Simulation summary

gaseous Ru(CO)3⁺, cation of: tricarbonylruthenium by ωB97M-V//ωB97X-D3(BJ) → lowest-energy spin multiplicity 2
gas-phase reaction cyclo[C(CH2CH3)(SiI3)CHCHCHCH] → cyclo[CHCHCHCHCI(CH2CH3)] + SiI2 by rev-vdW-DF2//PBE0-D3(BJ) (remark: not checked against measurements) → 298 K enthalpy of reaction 239.0 kJ/mol
cubic Y2O3, Al in an interstitial position (Al_i) by DFT-HSE06 → Al–O nearest-neighbour bond length for charge +3 1.75 Å, Al–O nearest-neighbour bond length for charge +2 1.74 Å, Al–O nearest-neighbour bond length for charge +1 1.84 Å, Al–O nearest-neighbour bond length for charge 0 1.86 Å, Al–O nearest-neighbour bond length for charge -1 1.81 Å
aluminum- and cerium-doped Pca2_1 Hf0.5Zr0.5O2 with the two dopants on 6.25% and 3.12% of the cation sites respectively and 1.56% of the O sites vacant for charge compensation, σ = 0, Zr15Hf14Al2CeO63 SQS (one configuration), monodomain, direction 1 = longest axis, direction 3 = +P defined from the fluorite structure by r2SCAN+rVV10 (remark: not checked against measurements) → elastic stiffness C11 346 GPa, elastic stiffness C22 383 GPa, elastic stiffness C33 369 GPa, elastic stiffness C23 129 GPa, elastic stiffness C13 108 GPa, elastic stiffness C12 140 GPa
InAl7N8 (Cm), Cr substituting for Al (Cr_Al), ordered-alloy cell, site 4b, N coordination number 4, mean interatomic distance to these N atoms 1.89 Å by DFT-r2SCAN → unpaired electron number in the q = +3 state 0.0, unpaired electron number in the q = +2 state 1, unpaired electron number in the q = +1 state 2, unpaired electron number in the q = 0 state 3, unpaired electron number in the q = -1 state 4, Cr site-projected magnetic moment inside the PAW augmentation sphere, defect charge +2 1.05 μB
gas-phase protolysis Co(tmeda)Cl2 + HCOOH → Co(tmeda)(HCOO)Cl + HCl, tmeda: tetramethylethylenediamine by collision-limit rate theory on r2SCAN-D4//ωB97X-D3(BJ) (remark: the same calculation in ωB97M-V missed its lab check on rates; no saddle was found, and the real rate may be far lower; a second search found a slower path, over a saddle) → decadic logarithm of an upper limit on the reaction rate constant in cm³ per molecule per second at 100 °C in the high-pressure limit -14.8, decadic logarithm of an upper limit on the reaction rate constant in cm³ per molecule per second at 200 °C in the high-pressure limit -13.9, decadic logarithm of an upper limit on the reaction rate constant in cm³ per molecule per second at 300 °C in the high-pressure limit -13.3, decadic logarithm of an upper limit on the reaction rate constant in cm³ per molecule per second at 400 °C in the high-pressure limit -12.8
an isolated pair of neutral Co and Cu atoms, lowest electronic state found, relative to the separate atoms by scalar-relativistic PBE0 (remark: not checked against measurements) → interaction energy ΔE_int at 1.2 Å 29.85 eV, interaction energy ΔE_int at 1.3 Å 18.64 eV, interaction energy ΔE_int at 1.4 Å 11.35 eV, interaction energy ΔE_int at 1.5 Å 6.552 eV, interaction energy ΔE_int at 1.6 Å 3.439 eV, interaction energy ΔE_int at 1.8 Å 0.179 eV
clean Rh(111), B atom (in B2H5; bonded to 3 H and B, and to 2 Rh of the surface; one of 2 alike) of reacted B2H6 (split into B2H5 (on Rh) and H (on Rh)), at a coverage of 1.01/nm² by r2SCAN on r2SCAN+rVV10 geometries (remark: other products may be lower) → Bader effective charge of boron in the ground state 1.23 e, q_Bader(B) with the core hole (hole charge included) -0.34 e, Bader electrons gained by the adsorbate upon core-hole creation (overestimates the charge transfer) 1.05
NiAl (Pm-3m), Cu substituting for Al (Cu_Al) by PBEsol + defect scattering theory (remark: not checked against measurements) → dρ_0/dc (c → 0) 1.43 μΩ cm per at.%
gaseous VH3, name: vanadium trihydride by binary-encounter-Bethe (BEB) theory on Hartree-Fock orbitals with an ωB97M-V threshold (remark: not checked against measurements; its ionization threshold is unsure; Hartree-Fock's electronic state may differ from DFT's) → σ_ion (total, electron impact, 70 eV) 5.52 Å², σ_ion (total, electron impact, 100 eV) 5.22 Å², σ_ion (total, electron impact, 200 eV) 4.07 Å², σ_ion (total, electron impact, 500 eV) 2.40 Å², σ_ion (total, electron impact, 1000 eV) 1.47 Å²
subsurface interstitial O under the Si-terminated tetragonal WSi2(112) surface, the most weakly bound atom of an adsorbed layer of 9.7 O atoms/nm² (8 per cell), with the others left on the surface, most stable site 2.15 to 4.3 Å deep by rev-vdW-DF2 (remark: the layer reconstructs the surface, and other reconstructions may be lower) → perpendicular height of oxygen measured from the outermost atoms of the clean surface -4.07 Å, O–Si NN distance 1.71 Å, O–W NN distance 2.03 Å, shortest distance from this oxygen atom to another oxygen atom of the layer 4.83 Å, q_Bader(O) -1.63 e
bare Mo(110), reaction MoO2Cl2 → MoOCl2* + O* at a full inhibitor layer of trichloro(propyl)silane (bound by Si(nPr)Cl3 → SiC3H7* + 3 Cl*; 2.0 per nm²), 1.54 nm² cell, gas at 10 Pa by transition-state theory on r2SCAN+rVV10 (remark: not checked against measurements; the inhibitors move aside, over an unknown barrier; the product can fall back, so it assumes a further step that takes 1 s; with estimated vibrations) → base-10 logarithm of the per-site net rate in s⁻¹ at 250 °C, assuming no competing reactions 0.9, base-10 logarithm of the per-site net rate in s⁻¹ at 400 °C, assuming no competing reactions -2.5, base-10 logarithm of the per-site net rate in s⁻¹ at 550 °C, assuming no competing reactions -4.6
Ruddlesden-Popper Sr2TiO4 with 4 Sr replaced by Ba per 4 formula units, space group P4/nmm, lowest-energy configuration sampled, fully relaxed at zero pressure by r2SCAN+rVV10 (remark: not checked against measurements) → CN_eff(Sr) 8.5, maximum deviation of strontium from its ideal crystallographic position 0.07 Å, mean bond distance around Ti 1.971 Å, min. Ti bond length 1.955 Å, CN_eff(Ti) 6, maximum deviation of titanium from its ideal crystallographic position 0.14 Å
N_O defect in melt-quenched amorphous InGaZnO4 (quench rate: 3 K/ps), O site with d(O–Ga) = 1.82 Å, d(O–Zn) = 1.91 Å, d(O–In) = 2.07 Å in the defect-free cell by HSE06 (relaxed in HSE06) (remark: a learned potential made the glass; not checked against measurements, and a related check on crystals missed; the RPA puts such levels lower in energy; one site in one model) → E_c − ε(-1/+1) 0.64 eV
dicobalt hexacarbonyl tert-butylacetylene adsorbed on Ge(100)-(2×1), with one H on each dimer atom, coverage 0.78 per nm², intact by HSE06-D3//r2SCAN+rVV10 (remark: not checked against measurements) → adsorbate binding energy E_b (more negative = stronger binding) -0.78 eV
MoSi2-type Au2Al, r²SCAN geometry by DFT-r2SCAN (remark: the lattice has imaginary phonons at 295 K in one or more functionals) → ballistic conductance per unit area across the (001) plane 0.585 ×10¹⁵ S/m², ballistic conductance per unit area across the (100) plane 0.726 ×10¹⁵ S/m², ballistic conductance per unit area across the (110) plane 0.730 ×10¹⁵ S/m², ballistic conductance per unit area across the (101) plane 0.704 ×10¹⁵ S/m², ballistic conductance per unit area across the (111) plane 0.721 ×10¹⁵ S/m²
gadolinium-doped Hf0.5Zr0.5O2, antipolar orthorhombic phase (Pbca), 6.25% of cation sites doped, 1.56% of oxygen sites vacant as compensation, -1% biaxial strain relative to the polar phase's (111) plane, lowest-energy orientation for this phase, one Hf15Zr15Gd2O63 SQS cell by DFT-PBEsol (remark: not checked against measurements) → shortest axis of the pseudocubic unit cell 5.011 Å, middle pseudocubic lattice parameter 5.072 Å, longest pseudocubic lattice parameter 5.231 Å
wurtzite GaN (P63mc), Hg substituting for Ga (Hg_Ga), total spin moment of 1 μB in the 0 charge state and 0 μB in the -1 charge state by HISS (remark: such values missed their lab check) → reorganization energy in charge state 0, from the optimized geometry of charge state -1 0.51 eV, Huang–Rhys factor in charge state 0, starting from the geometry of charge state -1 18, effective phonon energy at charge 0, 0/-1 configuration coordinate 22 meV, reorganization energy in charge state -1, from the optimized geometry of charge state 0 0.62 eV, Huang–Rhys factor in charge state -1, starting from the geometry of charge state 0 20, effective phonon energy at charge -1, 0/-1 configuration coordinate 26 meV
the first transition state in the aqueous cleavage of the Zn-O bond of Zn(OH)(H2O)2-OGa(OH)2(H2O) (a cluster model of an oxide of In, Ga, Zn or Sn, such as IGZO or ITO) by HF, 3 further explicit waters, etchant at 1 mol/L, a path on which the metal first binds the new group; at this point: Zn-F forms by B3LYP-D4/C-PCM → Zn–O distance to the leaving group 1.980 Å, magnitude of the imaginary wavenumber 103 cm^-1, Zn-F distance (forming bond) 2.640 Å, angle between the forming bond and the leaving-group bond 67 °
1T-HfS2, Zr substituting for Hf (Zr_Hf) by DFT-HSE06 → sole stable charge state 0.00 e
Ga_Sc defect 0.2 Å beneath the Al/Sc-terminated (111) surface of Al3Sc by RPBE on rescaled rev-vdW-DF2 geometries (remark: the same calculation in rev-vdW-DF2 missed its lab check on pure metals) → substitution energy E_sub with GaH3 gas minus 3/2 H2 as the Ga reservoir and solid Sc as the Sc reservoir 0.41 eV, energy of the impurity at this site relative to the same kind of site 4.9 Å deep (negative means more stable here) -1.00 eV
aqueous cleavage of the Si-Cl bond of Si(OSiH3)(OH)2-Cl (a cluster model of SiO2 with leftover Cl) by water, +3 explicit H2O, pure H2O, direct, no adduct by LC-ωPBE-D3(BJ)/SMD//B3LYP-D4 (remark: this method missed its lab check) → Gibbs free energy of association of the separated reactants into the reactant complex at 25 °C 8.1 kJ/mol, activation free energy with respect to the isolated reactants at 25 °C (Si–Cl scission with Si–O formation and H transfer) 44.2 kJ/mol, Gibbs free energy of the product complex relative to the separated reactants at 25 °C -16.0 kJ/mol
gas-phase DEA reaction PtOCl + e⁻ → PtO⁻ + Cl by B2GP-PLYP-D3(BJ)//ωB97X-D3(BJ) (remark: not checked against measurements; a ground state's spin is unsure) → thermochemical onset at 0 K 1.01 eV
gas-phase DEA reaction RuO2I + e⁻ → RuOI⁻ + O by r2SCAN-D4//ωB97X-D3(BJ) (remark: not checked against measurements) → thermochemical onset at 0 K 2.94 eV